Calculated properties

At the DFT (r2SCAN) level, S at the N position adjacent to a Ga vacancy in gallium nitride (charge -2, Cs symmetry, local vibrational mode: the 4th highest of 4, in a phonon gap) (remark: its lab check passed, but had no case like this) shows an isotope shift of the harmonic wavenumber (³⁴S in place of ³²S at the defect's S) of -4.5 cm-1.
At the DFT (r2SCAN) level, Al at the Si position adjacent to H in an interstitial position in 3C-silicon carbide in F-43m (3C polytype, charge 0, Cs symmetry, local vibrational mode: the 2nd highest of 3, a bend or wag of H across its bond to C) shows an isotope shift of the harmonic wavenumber (D in place of the defect's H) of -392.1 cm-1, a harmonic H/D wavenumber ratio (D in place of the defect's H) of 1.361 and an isotope shift of the harmonic wavenumber (¹³C in place of ¹²C at a C 1.10 Å from the defect's H) of -2.0 cm-1.